Simulation summary

HSE06 gives Sr₂Ca₂SnGe in Pmn2₁ (remark: doubtful: it includes the strain energy of another functional's geometry) a ΔH_mix relative to SrCaSn (Pnma) and SrCaGe (Pnma) of 9.729 meV atom⁻¹.